DFT results

Crystal	Space group	Functional	Remark	Alloy formation enthalpy from the P4/mmm parent compounds Ta₃W₂Mo and Nb₃W₂Mo [meV/atom]
Ta2NbW2Mo	I4mm	BLYP	doubtful: it includes the strain energy of another functional's geometry	-0.076
TaNb₅W₄Mo₂	I4mm, #107	BLYP	doubtful: it includes the strain energy of another functional's geometry	-0.287